Calculated properties

Compound, Space group, Theory, Result
KCsAs₂P, "Fmmm, no. 69", r²SCAN + spin-orbit coupling, valence-band spin splitting Δv 0.00 meV; VB spin-splitting coefficient α 0.00 eV Å; magnitude of the conduction-band spin splitting 0.00 meV; spin-splitting parameter α of the conduction band 0.00 eV Å
Fr3NpF6, C2/m, r²SCAN+U, ΔE_hull 11 meV/atom; D_calc 6.35 g/cm^3
Ce₂NSBr₂, "Pmc2₁, no. 26", HSE06 hybrid DFT, maximum absolute local magnetic moment on Ce (atomic-sphere integration) 0.95 μB
Hf₂BaF₁₁, "Ibam, no. 72", r2SCAN meta-GGA, worst-axis ρ0λ 228 ×10⁻¹⁶ Ω m²; degree of spin polarization of the current -100 %